When TiZrHf4Si2O16 (P-4m2) is calculated with PET-OMat-S (machine-learned potential), the elastic constant C44 is 5.66 GPa and the Poisson's ratio (Hill average) is 0.419.
We ran rSCAN on Tl3AsSe3 (R3m) and found that its mean electron effective mass is 0.34 m_e.
When Bi6TeSe5 (P3m1) is calculated with PET-OMat-S+D3(BJ) (machine-learned potential), the shear modulus (Hill average) is 17.25 GPa, the Young's modulus (Hill average) is 45.03 GPa, the elastic constant C11 is 63.82 GPa, the elastic constant C12 is 20.93 GPa, the elastic constant C13 is 31.75 GPa and the elastic constant C33 is 49.97 GPa.
We ran PBE+U on Cr3Sr2BaO9 (P1) and found that its formation energy is -2.56 eV/atom.
When B-type scandium oxide (C2/m) is calculated with DFT-PBEsol, the lattice constant a is 13.18 Å, the lattice constant b is 3.185 Å, the lattice constant c is 7.976 Å, the density is 4.177 g/cm³, the mean distance to the nearest neighbour is 2.067 Å and the β of the conventional cell is 100.6 °. Measurements on it find a density of 4.163 g/cm³ (monoclinic).
When Ti4ZrHf3Si8 (Pm) is calculated with DFT-PBEsol, the volume is 15.7 Å³/atom.
We ran DFT-PBEsol on Ca2SrF6 (P-3m1) ((0001) biaxial strain, ε = -3.6%) and found that its lattice constant a is 3.780 Å, its lattice constant c is 9.926 Å, its density is 3.810 g/cm³, its mean distance to the nearest neighbour is 2.347 Å, its shortest distance from F to its first shell of neighbours is 2.326 Å and its longest distance from F to its first shell of neighbours is 2.713 Å.
We ran DFT-PBE on BeSc3PS4 (P-43m) and found that its static dielectric constant is 14.8.
We ran DFT-PBE on ZrHf2SiSe8 (Cm) and found that its mean distance from the Se site to its first shell of neighbours is 2.606 Å.
We ran MS2 on B2S2Te (I41md) (ε_[110] = -2.4%, uniaxial) and found that its theoretical smallest direct gap is 2.242 eV.
We ran r2SCAN+D3(BJ) on Bi5AsSe4Te5 (P3m1) and found that its density is 7.410 g/cm³, its mean distance to the nearest neighbour is 2.960 Å, its lattice constant a is 4.225 Å, its lattice constant c is 30.06 Å and its mean distance from the As site to its 6 nearest neighbours is 2.884 Å.
We ran DFT-PBE on NbTa2N3 (P-6) and found that its volume is 11.6 Å³/atom.
We ran PBEsol+D3(BJ) on indium antimonide-IV (Cmcm) and found that its density of states within about 0.4 eV of the Fermi level is 0.379 states/eV per atom.
When NiTm2Si3 (P6/mmm) is calculated with DFT-PBE, the lattice constant a is 7.895 Å and the lattice constant c is 3.973 Å.
We ran DFT (LDA) on Pt2CsSe3 (R-3m) and found that its theoretical smallest direct gap is 0.917 eV.
When MoW2GeSi5 (Cm) is calculated with LAK, the formation energy is -0.19 eV/atom.